Within HSE06 with spin-orbit coupling where it matters, averaged at 300 K, over all directions, ZrNF [Pmmn] is found to have a HSE06 mean hole effective mass mh* of 0.79 m₀. rock-salt NaH was studied in HSE06 with spin-orbit coupling where it matters, averaged at 300 K, where its HSE06 mean hole effective mass mh* equals 1.43 m₀. As measured, HgI2 (phase not stated) has a hole mass of 1.55 m_e (along c, polaron mass, at 5 K or lower, cyclotron resonance). Within HSE06 with spin-orbit coupling where it matters, averaged at 300 K, alpha-HgI₂ [P4₂/nmc] (carriers: both) is found to have a HSE06 mean hole effective mass mh* of 0.63 m₀. Within HSE06 with spin-orbit coupling where it matters, averaged at 300 K, over all directions, CdMg₂As₂ [Fdd2] (carriers: both) is found to have a HSE06 mean hole effective mass mh* of 0.54 m₀.